| compound | symmetry | case | theory | result |
|---|---|---|---|---|
| WO2 | No. 225 | - | HSE12s | computed band gap 0.00 eV |
| famatinite-type In3GaAs4 | - | neutral In-on-Ga antisite, supercell of 32 atoms | DFT (PBEsol) | computed gap between filled and empty levels 0.000 eV |